Within r2SCAN, Nd₈BiO₄(AsO₄)₇ [#1] (remark: 4f moments left out) is found to have a magnetic moment per atom of 0.00 μB per atom.
Ti₂₉N₃₀ [#2] was studied in r2SCAN, where its magnetic moment per atom equals 0.00 μB per atom.
Within r2SCAN+rVV10, Mg3NiSbTe2 [R3m] is found to have a magnetic moment per atom of 0.00 μB per atom.
Within r2SCAN, TaNiPd4Au4 [Cmmm] is found to have a magnetic moment per atom of 0.00 μB per atom.
Within r2SCAN, Ga₂₀Nb₄SiO₄₀ [#12] is found to have a magnetic moment per atom of 0.00 μB per atom.
Within r2SCAN, Re₅Fe₂Al₃Sb₂ [#107] (remark: the magnetic order is undecided) is found to have a magnetic moment per atom of 0.00 μB per atom.
HgZn₆BeTe₈ [#111] was studied in r2SCAN+rVV10, where its magnetic moment per atom equals 0.00 μB per atom.
Within r2SCAN, Mg₃Pd₄Sb [#229] is found to have a magnetic moment per atom of 0.00 μB per atom.
Within r2SCAN, HfIr [#63] is found to have a magnetic moment per atom of 0.00 μB per atom.
Be2B7N7Te2 [P3] was studied in r2SCAN, where its magnetic moment per atom equals 0.00 μB per atom.
Within HSE06, AgTaTeO₆ [#149] is found to have a magnetic moment per atom of 0.00 μB per atom.
CuPN₂ [#122] was studied in HSE06+D3, where its magnetic moment per atom equals 0.00 μB per atom.
Nb₃Te [#223] was studied in r2SCAN, where its magnetic moment per atom equals 0.00 μB per atom.
Be8BCl3F16 [P2] was studied in r2SCAN, where its magnetic moment per atom equals 0.00 μB per atom.
Within r2SCAN+rVV10, Ni₁₂In₆TaTe₁₂ [#2] is found to have a magnetic moment per atom of 0.00 μB per atom.
Ca₃SiO [#194] was studied in HSE06, where its magnetic moment per atom equals 0.00 μB per atom.
Within r2SCAN, K₃Ir₂H₉ [#167] is found to have a magnetic moment per atom of 0.00 μB per atom.
Within r2SCAN+rVV10, barium disilicide [#227] is found to have a magnetic moment per atom of 0.00 μB per atom.
Within r2SCAN, BaSrMg2Ta2N6 [Amm2] is found to have a magnetic moment per atom of 0.00 μB per atom.
Within r2SCAN, BaY2Sc29S32 [P4/mmm] is found to have a magnetic moment per atom of 0.00 μB per atom.
Within r2SCAN, GeSi3C4 [I-42m] is found to have a magnetic moment per atom of 0.00 μB per atom.
Within r2SCAN+U, Ba₂Fe₂GeO₇ [#4] is found to have a magnetic moment per atom of 0.00 μB per atom.
Within r2SCAN, α-zinc diphosphide [#96] is found to have a magnetic moment per atom of 0.00 μB per atom.
Li2HgSiTe4 [I-42m] was studied in r2SCAN+rVV10, where its magnetic moment per atom equals 0.00 μB per atom.